Computed values

rev-vdW-DF2 run on the reaction Rh(CH2CHCH2)3* + O* → Rh(CH2CHCH2)2(CH2CHCH)* + OH* on Rh(211) finished: C-H distance in the transition state (breaking bond) = 1.25 Å, H-O distance in the transition state (forming bond) = 1.39 Å, magnitude of the transition state's imaginary frequency (rigid slab) = 980 cm-1, net Bader charge on the adsorbate in the transition state = -0.78 e, zero-point correction to the forward barrier = -0.05 eV
DFT-r2SCAN run on Hf at the Cu(111)/TiN(111) coincidence interface with N-terminated TiN, substitutional on Cu (0.5 Å from the interface plane, one solute per 0.66 nm²), 4:3 commensurate cells, misorientation 30°, TiN strains -2.4% and -2.4% (remark: not checked against measurements; an idealized interface, with no sites tried inside the TiN; the two sides sheared, so it depends on the coverage) finished: segregation energy from a substitutional site in bulk Cu (negative if bound) = -2.66 eV
r²SCAN+rVV10 run on noncentrosymmetric orthorhombic Pca2₁ polymorph of Hf0.5Zr0.5O2, (111) film, -1% epitaxial strain, one Hf16Zr16O64 SQS supercell (remark: not checked against measurements) finished: lattice constant a = 5.225 Å, lattice constant b = 5.023 Å, lattice constant c = 5.047 Å
DFT-HSE06 run on oxygen vacancy near the a-ZrO2/a-Al2O3 interface, d = 0.9 Å from interface 1 into a-Al2O3, first shell 2 Al / 1 Zr (remark: one site in one model; a metastable level; includes a wider rearrangement of the stack; not converged with the cell's size; a lower structure may be missing; this method missed its lab check; includes rebonding) finished: vertical level above valence band of amorphous ZrO2 (charge +1 to +2) = 1.53 eV, relaxation energy after the vertical transition (charge +1 to +2) = 3.02 eV, mass-weighted displacement ΔQ between the charge states (+2/+1) = 11.5 amu^½ Å
PBEsol on HSE06 geometries run on wurtzite aluminum nitride, nearest-neighbor V_Al–H_i pair, charge -1, spin 1/2, about Cs symmetry, nucleus: N with 3 Al at 1.80 to 1.82 Å, 3.36 Å from the atom with the most spin, mean of 2 alike finished: isotropic ¹⁴N hyperfine coupling a = 5.99 MHz, axial ¹⁴N hyperfine coupling b (A∥ = a + 2b) = 5.04 MHz, net spin on the atom (in its Voronoi cell) = 0.111 electrons
ωB97X-D3(BJ) run on transition state of the gas-phase silylation Ru(CH3)Cp(CO)2 + SiH4 → Ru(SiH3)Cp(CO)2 + CH4, on the singlet potential energy surface finished: Ru-C distance (breaking bond) = 2.17 Å, Ru-C Mayer bond order (breaking bond) = 0.81, H-Si distance (breaking bond) = 1.90 Å, H-Si Mayer bond order (breaking bond) = 0.27, Ru-Si distance (forming bond) = 2.40 Å, Ru-Si Mayer bond order (forming bond) = 0.82
DFT-HSE06 run on diamond cubic Si (space group Fd-3m), Al on Si's site next to N on Si's site, charge -1, spin 1/2, about Cs symmetry, nucleus: Si with 4 Si at 2.33 to 2.35 Å, 2.33 Å from the atom with the most spin finished: net spin on the atom (in its Voronoi cell) = 0.025 electrons, net s spin on the atom (in its PAW sphere) = -0.001 electrons, net p spin on the atom (in its PAW sphere) = -0.002 electrons, net d spin on the atom (in its PAW sphere) = 0.005 electrons
ωB97M-V/SMD//B3LYP-D4 run on the aqueous cleavage of the Si-N bond of Si(OH)2-NH in the ring Si(OH)2NH(SiH2NH)2 (a cluster model of silicon nitride) by acid hydrolysis with H3O⁺, 3 further explicit waters, etchant at 1 mol/L, associative path (remark: this method missed its lab check) finished: electronic energy of the product complex relative to the separated reactants = -124.8 kJ/mol
HSE06-D3(BJ)//r²SCAN+rVV10 run on a-HfO2 slab with 6.7 surface OH per nm², reaction O-H* + HfI4 → O-HfI3* + HI at a full inhibitor layer of aniline (bound by aniline + OH* → C6H6N* + H2O; 4.2 per nm²), surface cell area 1.19 nm² (remark: not checked against measurements; one patch of a glass that a learned potential made; other bonds change too) finished: reaction energy (from the separated reactants to the adsorbed products) = 0.45 eV, reaction energy (from the separated reactants to the separated products) = -0.45 eV
DFT-r2SCAN run on InGaZnO4 (amorphous, low density, 5.24 g/cm³), O atom (bonded to 1 In and 2 Ga; 3.35 Å from the defect) at interstitial H (charge -1; as a hydroxyl; nearest metals Ga at 2.5 Å, Ga at 2.7 Å, In at 2.7 Å, Ga at 3.3 Å and Zn at 3.3 Å) (remark: such values missed their lab check; a learned potential made the glass; metals trap two of the electrons, and in HSE06 such forms are almost never as stable as charge +1; includes a lasting rearrangement of the glass) finished: quadrupole coupling C_Q of ¹⁷O = 4.79 MHz, field-gradient asymmetry η = 0.22
DFT-r2SCAN run on a-GaZnO (Ga:Zn = 1:5), Zn atom (bonded to 4 O at 1.95 to 2.01 Å), quenched, defect-free, sample ID 2 (remark: such values missed their lab check; a learned potential made the glass) finished: quadrupole coupling C_Q of ⁶⁷Zn = 21.9 MHz, field-gradient asymmetry η = 0.67
PBEsol on r²SCAN geometries run on gallium arsenide (GaAs) (space group F-43m, No. 216), (110) antiphase boundary, translated parallel to the fault from the ideal position, stretched 3% perpendicular to it at constant stress, mechanical work included (remark: not checked against measurements) finished: fault energy = 403 mJ/m²